DFT results

DD-PBE0 predicts that ordered CdSe₀.₃₇₅Te₀.₆₂₅ [Cm, monoclinic] has a calculated widest gap in the density of states around EF of 1.050 eV and a calculated occupied-unoccupied gap of 1.050 eV.